DFT results

Compound  Symmetry  System  Theory  Remark  Result
PbTi8Ge3  Imm2, #44  pressurized to 2.5 GPa  DFT-LDA  -  density of states within about 0.4 eV of the Fermi level 0.867 states/eV per atom
TiW3Se4Te4  Pmm2, #25  -  rev-vdW-DF2  -  density of states within about 0.4 eV of the Fermi level 0.402 states/eV per atom
Pt2Mo2TiHf3  I4mm, #107  -  GGA-PBEsol  -  density of states within about 0.4 eV of the Fermi level 0.659 states/eV per atom; shear modulus (Hill average) 64.97 GPa; Young's modulus (Hill average) 174.9 GPa; highest zone-centre vibration of the computed cell 258.1 cm⁻¹; energy of mixing from Hf2MoPt and Ti2MoPt in the P4/mmm structure 15.90 meV/atom; Poisson's ratio (Hill average) 0.346
Ni4PtPdFe2B4  Amm2, #38  -  optB88-vdW  -  density of states within about 0.4 eV of the Fermi level 0.779 states/eV per atom; spin polarisation near the Fermi level -27.78 %; largest spin moment on one atom 2.014 μB
Ir3Mn  P4/mmm, #123  +2.25% isotropic strain within the (110) plane  PBEsol+SOC  not the ground state  density of states within about 0.4 eV of the Fermi level 1.029 states/eV per atom; largest spin moment on one atom 2.598 μB; largest orbital moment on one atom, in size 0.118 μB
δ-WN  P-6m2, #187  -  vdW-DF2  -  density of states within about 0.4 eV of the Fermi level 0.609 states/eV per atom
BiCrO4  C2/c, #15  -  r²SCAN+rVV10  -  density of states within about 0.4 eV of the Fermi level 0.252 states/eV per atom; spin polarisation near the Fermi level 99.86 %; largest spin moment on one atom 0.871 μB
MoRe3Se2Te6  P3m1, #156  -  DFT-LDA  -  density of states within about 0.4 eV of the Fermi level 0.699 states/eV per atom; largest spin moment on one atom 0.002 μB
V3ScO4Br4  Fmm2, #42  -  rVV10  -  density of states within about 0.4 eV of the Fermi level 0.513 states/eV per atom; spin polarisation near the Fermi level 99.98 %; shear modulus (Hill average) 24.11 GPa; Young's modulus (Hill average) 61.07 GPa; highest zone-centre vibration of the computed cell 626.7 cm⁻¹; largest spin moment on one atom 1.634 μB
Sc6BiSb2S3  C2/m  -  r²SCAN  -  density of states within about 0.4 eV of the Fermi level 0.461 states/eV per atom; highest zone-centre vibration of the computed cell 297.8 cm⁻¹; energy of mixing from Sc2BiS and Sc2SbS in the R-3m structure 1.302 meV/atom
Zr4S2Te5Se  P1, #1  -  rVV10  doubtful: it relaxed to a cell whose proportions differ from the given one's by over 8%  density of states within about 0.4 eV of the Fermi level 0.243 states/eV per atom; energy of mixing from Zr2SSe3 and Zr2STe3 in the Cm structure 0.457 meV/atom
Pd8NbHf3  C2/m, #12  at the lattice parameters of NbV3Pd8  HSE  -  density of states within about 0.4 eV of the Fermi level 0.418 states/eV per atom